TaS2 (tantalum(IV) sulfide), free-standing 2D crystal by PBEsol → work function 5.07 eV
(11-20)-oriented ordered Sn0.25Si0.75C surface (space group P3m1), 4.8 Å film by LDA → work function 5.11 eV
VPtNi (space group C2/c), (001) surface, 8.5 Å film by PBEsol → work function 5.13 eV
(1 0 0)-oriented Zr5C2N3 surface (space group C2/m), 3.6 Å film by PBEsol → work function 2.77 eV
cooperite (platinum monosulfide), (1 0 1)-oriented surface, 6.0 Å film by PBEsol → work function 5.52 eV
(1 1 0)-oriented ordered Hf0.5Ti0.5Si2 surface (space group F222), 4.3 Å film by rev-vdW-DF2 → work function 3.90 eV
(1 1 0)-oriented CsCl-type RuAl surface, 6.4 Å film by PBEsol → work function 4.80 eV
(11-20)-oriented hexagonal molybdenum monophosphide surface, 4.9 Å film by PBE → work function 4.70 eV
Y4AgHg2In (space group R-3m), (11-20) surface, 5.2 Å film by LDA → work function 3.05 eV
(1 1 0)-oriented NaCl-type tin(II) selenide surface, 18.9 Å film by PBEsol → work function 4.20 eV; vs experimental value: SnSe (Pnma): work function 3.9 eV
KNbS2 (potassium niobium sulfide) (space group P63/mmc), (11-20)-oriented surface, 5.1 Å film by PBEsol → work function 3.20 eV
CeCo2Si2 (cerium cobalt silicide) (space group I4/mmm), (1 0 0)-oriented surface, 7.8 Å film by PBEsol → work function 4.19 eV
Cr (space group Im-3m), (110) surface, 4.0 Å film by PBE (remark: doubtful) → work function 4.64 eV; vs experimental value: Cr (Im-3m): work function 4.45 eV (mean of literature values, surface cleanliness less certain)
GeI2, neutral Ge vacancy in a sheet, 36-atom cell by PBE → work function 5.97 eV
BaAu2PbO4 (barium gold lead oxide) (space group C2/m), (0 1 0)-oriented surface, 5.7 Å film by r2SCAN → work function 4.79 eV
(10-10)-oriented L11 CuNi surface, 3.6 Å film by PBEsol → work function 4.96 eV